Calculated properties

With ωB97M-V/C-PCM//B3LYP-D4 with no outer waters, we obtain for the reaction of [Ru(OH)4(H2O)2] with C2H4O2 in water to give [Ru(C2H3O2)(OH)3(H2O)2] and H2O (ligand, in any protonation state: acetate) (remark: not checked against measurements, and ωB97M-V/SMD's mean absolute error on binding constants is 9.3 log units) a log10 of the equilibrium constant at 25 °C of 5.9.
Calculations on the aqueous equilibrium [Hf(OH)4(H2O)2] + C4H6O4 ⇌ [Hf(C4H4O4)(OH)2(H2O)2] + 2 H2O (ligand, in any protonation state: succinate) with r2SCAN-D4/SMD//B3LYP-D4 with no outer waters (remark: not checked against measurements, and ωB97M-V/SMD's mean absolute error on binding constants is 9.3 log units) yield a log10 of the equilibrium constant at 25 °C of 6.6.
Calculations on the reaction [TaO(OH)4(H2O)]⁻(aq) + C2H6O2(aq) ⇌ [Ta(C2H4O2)(OH)4]⁻(aq) + 2 H2O (ligand, in any protonation state: ethylene glycol) with ωB97M-V/SMD//B3LYP-D4 with 12 explicit outer waters (remark: not checked against measurements, and ωB97M-V/SMD's mean absolute error on binding constants is 2.5 log units) yield a log10 of the equilibrium constant at 25 °C of 4.8 and a standard Gibbs energy of reaction at 25 °C of -27.5 kJ/mol.
Calculations on the aqueous equilibrium [ReO3(OH)(H2O)] + C6H8O7 ⇌ [ReO2(C6H6O7)(OH)(H2O)] + H2O (ligand, in any protonation state: citrate) with LC-ωPBE-D3(BJ)/SMD//B3LYP-D4 with no outer waters (remark: not checked against measurements, and ωB97M-V/SMD's mean absolute error on binding constants is 9.3 log units) yield a log10 of the equilibrium constant at 25 °C of -1.7.
Calculations on the reaction of [Ti(H3SiO4)(OH)5]²⁻ with H4SiO4 in water to give [TiO(H3SiO4)2(OH)2]²⁻ plus 2 H2O (ligand, in any protonation state: silicate) with ωB97M-V/SMD//B3LYP-D4 with 12 explicit outer waters plus a DLPNO-CCSD(T) correction found without them (remark: not checked against measurements, and ωB97M-V/SMD's mean absolute error on binding constants is 2.5 log units) yield a log10 of the equilibrium constant at 25 °C of 4.6.
With LC-ωPBE-D3(BJ)/SMD//B3LYP-D4 with no outer waters, we obtain for ligand exchange between [Sb(OH)6]⁻ and C2H5NO2 yielding [Sb(C2H4NO2)(OH)5]⁻ and H2O in aqueous solution (ligand, in any protonation state: glycinate) (remark: not checked against measurements, and ωB97M-V/SMD's mean absolute error on binding constants is 9.3 log units) a log10 of the equilibrium constant at 25 °C of -1.4.
Calculations on the aqueous ligand exchange reaction [Sn(OH)6]²⁻ + C2H5NO2 → [Sn(C2H4NO2)(OH)5]²⁻ + H2O (ligand, in any protonation state: glycinate) with r2SCAN-D4/SMD//B3LYP-D4 with 12 explicit outer waters (remark: not checked against measurements, and ωB97M-V/SMD's mean absolute error on binding constants is 2.5 log units) yield a log10 of the equilibrium constant at 25 °C of -1.0.
Calculations on the formation of [MoO2(C7H4O3)(OH)(H2O)]⁻ from [MoO3(OH)]⁻ and C7H6O3 in water (ligand, in any protonation state: salicylate) with ωB97M-V/SMD//B3LYP-D4 with 12 explicit outer waters plus a DLPNO-CCSD(T) correction found without them (remark: not checked against measurements, and ωB97M-V/SMD's mean absolute error on binding constants is 2.5 log units) yield a log10 of the equilibrium constant at 25 °C of 1.3.
Calculations on the reaction [Sn(C3H2O4)(OH)2(H2O)2] + C3H4O4 ⇌ [Sn(C3H2O4)2(H2O)2] + 2 H2O in aqueous solution (ligand, in any protonation state: malonate) with r2SCAN-D4/SMD//B3LYP-D4 with 12 explicit outer waters (remark: not checked against measurements, and ωB97M-V/SMD's mean absolute error on binding constants is 2.5 log units) yield a log10 of the equilibrium constant at 25 °C of 1.2.
With LC-ωPBE-D3(BJ)/SMD//B3LYP-D4 with no outer waters, we obtain for the reaction of [CrO2(OH)2] with C6H8O7 in water to give [CrO2(C6H7O7)(OH)] and H2O (ligand, in any protonation state: citrate) (remark: not checked against measurements, and ωB97M-V/SMD's mean absolute error on binding constants is 9.3 log units) a log10 of the equilibrium constant at 25 °C of -2.5.
Calculations on [Hf(OH)2(H2O)6]^2+ + C6H6O <=> [Hf(C6H5O)(OH)(H2O)6]^2+ + H2O (aqueous) (ligand, in any protonation state: phenolate) with LC-ωPBE-D3(BJ)/SMD//B3LYP-D4 with no outer waters (remark: not checked against measurements, and ωB97M-V/SMD's mean absolute error on binding constants is 9.3 log units) yield a log10 of the equilibrium constant at 25 °C of 1.3.
Calculations on the reaction of [Hf(OH)6]²⁻ with C2H4O3 in water to give [Hf(C2H2O3)(OH)4]²⁻ plus 2 H2O (ligand, in any protonation state: glycolate) with ωB97M-V/SMD//B3LYP-D4 with 12 explicit outer waters plus a DLPNO-CCSD(T) correction found without them (remark: not checked against measurements, and ωB97M-V/SMD's mean absolute error on binding constants is 2.5 log units; a structure keeps a stray imaginary mode) yield a log10 of the equilibrium constant at 25 °C of 11.6.
Calculations on the reaction [Pt(OH)4(H2O)2] + C2H8N2 ⇌ [Pt(C2H8N2)(OH)4] + 2 H2O in aqueous solution (ligand, in any protonation state: ethylenediamine) with LC-ωPBE-D3(BJ)/SMD//B3LYP-D4 with no outer waters (remark: not checked against measurements, and ωB97M-V/SMD's mean absolute error on binding constants is 9.3 log units) yield a log10 of the equilibrium constant at 25 °C of 32.2.
Calculations on the aqueous equilibrium [TaO(OH)4(H2O)]⁻ + C7H6O3 ⇌ [TaO(C7H4O3)(OH)2(H2O)]⁻ + 2 H2O (ligand, in any protonation state: salicylate) with ωB97M-V/SMD//B3LYP-D4 with 12 explicit outer waters plus a DLPNO-CCSD(T) correction found without them (remark: not checked against measurements, and ωB97M-V/SMD's mean absolute error on binding constants is 2.5 log units) yield a log10 of the equilibrium constant at 25 °C of 11.6.
Calculations on [Zr(C5H7O2)(OH)(H2O)4]^2+ + C5H8O2 <=> [Zr(C5H7O2)2(H2O)4]^2+ + H2O (aqueous) (ligand, in any protonation state: acetylacetonate) with PBE0-D3(BJ)/SMD//B3LYP-D4 with 12 explicit outer waters (remark: not checked against measurements, and ωB97M-V/SMD's mean absolute error on binding constants is 2.5 log units) yield a log10 of the equilibrium constant at 25 °C of 6.7.
With ωB97M-V/SMD//B3LYP-D4 with 12 explicit outer waters, we obtain for the formation of [MoOF(OH)3(H2O)]⁻ from [MoO(OH)4]⁻ and HF in water (remark: not checked against measurements, and ωB97M-V/SMD's mean absolute error on binding constants is 2.5 log units) a log10 of the equilibrium constant at 25 °C of 4.5 and a standard Gibbs energy of reaction at 25 °C of -25.6 kJ/mol.
With DLPNO-CCSD(T)/CBS//B3LYP-D4 plus ωB97M-V/SMD solvation with no outer waters, we obtain for the aqueous equilibrium [WO2(C2O4)(OH)(H2O)]⁻ + C2H2O4 ⇌ [WO2(C2HO4)(C2O4)(H2O)]⁻ + H2O (ligand, in any protonation state: oxalate) (remark: not checked against measurements, and ωB97M-V/SMD's mean absolute error on binding constants is 9.3 log units) a log10 of the equilibrium constant at 25 °C of -1.5.
Calculations on the aqueous equilibrium [Pt(OH)4(H2O)2] + C3H4N2 ⇌ [Pt(C3H4N2)(OH)4(H2O)] + H2O (ligand, in any protonation state: imidazole) with PBE0-D3(BJ)/SMD//B3LYP-D4 with 12 explicit outer waters (remark: not checked against measurements, and ωB97M-V/SMD's mean absolute error on binding constants is 2.5 log units) yield a log10 of the equilibrium constant at 25 °C of 10.7.
Calculations on the reaction of [Pt(OH)4(H2O)2] with C2H3N3 in water to give [Pt(C2H3N3)(OH)4(H2O)] and H2O (ligand, in any protonation state: 1,2,4-triazole) with ωB97M-V/SMD//B3LYP-D4 with 12 explicit outer waters plus a DLPNO-CCSD(T) correction found without them (remark: not checked against measurements, and ωB97M-V/SMD's mean absolute error on binding constants is 2.5 log units) yield a log10 of the equilibrium constant at 25 °C of 10.2.
With ωB97M-V/C-PCM//B3LYP-D4 with no outer waters, we obtain for the formation of [Si(C9H6NO)(OH)4]⁻ from [SiO(OH)3]⁻ and C9H7NO in water (ligand, in any protonation state: 8-hydroxyquinolinate) (remark: not checked against measurements, and ωB97M-V/SMD's mean absolute error on binding constants is 9.3 log units) a log10 of the equilibrium constant at 25 °C of -2.1.
With ωB97M-V/SMD//B3LYP-D4 with no outer waters, we obtain for [Zr(H2PO4)(OH)(H2O)6]^2+ + H3PO4 <=> [Zr(H2PO4)2(H2O)6]^2+ + H2O (aqueous) (ligand, in any protonation state: phosphate) (remark: not checked against measurements, and ωB97M-V/SMD's mean absolute error on binding constants is 9.3 log units) a log10 of the equilibrium constant at 25 °C of 7.9 and a standard Gibbs energy of reaction at 25 °C of -45.3 kJ/mol.
With r2SCAN-D4/SMD//B3LYP-D4 with no outer waters, we obtain for the aqueous ligand exchange reaction [SiO2(OH)2]²⁻ + C6H6O3 → [SiO2(C6H5O3)(OH)]²⁻ + H2O (ligand, in any protonation state: maltolate) (remark: not checked against measurements, and ωB97M-V/SMD's mean absolute error on binding constants is 9.3 log units) a log10 of the equilibrium constant at 25 °C of -2.0.
Calculations on the aqueous equilibrium [Ti(OH)4(H2O)2] + NH3 ⇌ [Ti(NH3)(OH)4(H2O)] + H2O with ωB97M-V/C-PCM//B3LYP-D4 with no outer waters (remark: not checked against measurements, and ωB97M-V/SMD's mean absolute error on binding constants is 9.3 log units) yield a log10 of the equilibrium constant at 25 °C of 2.0.
With ωB97M-V/C-PCM//B3LYP-D4 with no outer waters, we obtain for MoO(OH)3(H2O) + H4SiO4 = MoO(H3SiO4)(OH)2(H2O)2 (aqueous) (ligand, in any protonation state: silicate) (remark: not checked against measurements, and ωB97M-V/SMD's mean absolute error on binding constants is 9.3 log units) a log10 of the equilibrium constant at 25 °C of 1.6.
With ωB97M-V/SMD//B3LYP-D4 with no outer waters, we obtain for the aqueous equilibrium [Sn(C2H4NO2)(OH)3(H2O)] + C2H5NO2 ⇌ [Sn(C2H4NO2)2(OH)2] + 2 H2O (ligand, in any protonation state: glycinate) (remark: not checked against measurements, and ωB97M-V/SMD's mean absolute error on binding constants is 9.3 log units) a log10 of the equilibrium constant at 25 °C of 6.9 and a standard Gibbs energy of reaction at 25 °C of -39.3 kJ/mol.
With ωB97M-V/SMD//B3LYP-D4 with 12 explicit outer waters, we obtain for the aqueous equilibrium [Ge(C2O4)(OH)4]²⁻ + C2H2O4 ⇌ [Ge(C2O4)2(OH)2]²⁻ + 2 H2O (ligand, in any protonation state: oxalate) (remark: not checked against measurements, and ωB97M-V/SMD's mean absolute error on binding constants is 2.5 log units) a log10 of the equilibrium constant at 25 °C of 11.5 and a standard Gibbs energy of reaction at 25 °C of -65.6 kJ/mol.
With r2SCAN-D4/SMD//B3LYP-D4 with 12 explicit outer waters, we obtain for the aqueous ligand exchange reaction [SiO2(OH)2]²⁻ + C7H6O3 → [SiO(C7H4O3)(OH)2]²⁻ + H2O (ligand, in any protonation state: salicylate) (remark: not checked against measurements, and ωB97M-V/SMD's mean absolute error on binding constants is 2.5 log units) a log10 of the equilibrium constant at 25 °C of 2.0.
Calculations on the aqueous equilibrium [Sb(OH)6]⁻ + H4SiO4 ⇌ [Sb(H3SiO4)(OH)5]⁻ + H2O (ligand, in any protonation state: silicate) with ωB97M-V/SMD//B3LYP-D4 with 12 explicit outer waters (remark: not checked against measurements, and ωB97M-V/SMD's mean absolute error on binding constants is 2.5 log units) yield a log10 of the equilibrium constant at 25 °C of 2.2 and a standard Gibbs energy of reaction at 25 °C of -12.4 kJ/mol.
Calculations on aqueous complex formation ([Zr(OH)2(H2O)6]^2+ + C7H6O3 = [Zr(C7H4O3)(H2O)6]^2+ + 2 H2O) (ligand, in any protonation state: salicylate) with r2SCAN-D4/SMD//B3LYP-D4 with 12 explicit outer waters (remark: not checked against measurements, and ωB97M-V/SMD's mean absolute error on binding constants is 2.5 log units) yield a log10 of the equilibrium constant at 25 °C of 8.3.
Calculations on the aqueous equilibrium [TaO(C3H2O4)(OH)2(H2O)]⁻ + C3H4O4 ⇌ [Ta(C3H2O4)(C3H3O4)(OH)3]⁻ + H2O (ligand, in any protonation state: malonate) with PBE0-D3(BJ)/SMD//B3LYP-D4 with 12 explicit outer waters (remark: not checked against measurements, and ωB97M-V/SMD's mean absolute error on binding constants is 2.5 log units) yield a log10 of the equilibrium constant at 25 °C of 2.7.
With ωB97M-V/SMD//B3LYP-D4 with 12 explicit outer waters plus a DLPNO-CCSD(T) correction found without them, we obtain for complex formation in water (C2H6O2 + [WO4]²⁻ → [WO3(C2H4O2)(H2O)]²⁻) (ligand, in any protonation state: ethylene glycol) (remark: not checked against measurements, and ωB97M-V/SMD's mean absolute error on binding constants is 2.5 log units) a log10 of the equilibrium constant at 25 °C of -1.7.
Calculations on ligand exchange between [MoO2(C2H2O4)(C2O4)(OH)]⁻ and C2H2O4 yielding [MoO2(C2HO4)(C2H2O4)(C2O4)]⁻ and H2O in aqueous solution (ligand, in any protonation state: oxalate) with ωB97M-V/SMD//B3LYP-D4 with 12 explicit outer waters (remark: not checked against measurements, and ωB97M-V/SMD's mean absolute error on binding constants is 2.5 log units) yield a log10 of the equilibrium constant at 25 °C of -2.6 and a standard Gibbs energy of reaction at 25 °C of 15.0 kJ/mol.